Calculated properties

At the DD-PBE0 on HSE06 geometries level, the Al_Zr–F_O center in m-O2Zr (charge +1, spin 1/2, on the O site with 3 Zr at a mean 2.09 Å, about C1 symmetry, nucleus: Zr with 7 O at 2.03 to 2.32 Å, 2.13 Å from the atom with the most spin) (remark: a lower, rearranged state exists; the isotropic part lacks core polarization) shows a b(⁹¹Zr) (axial hf coupling, A∥ = a + 2b) of 0.55 MHz.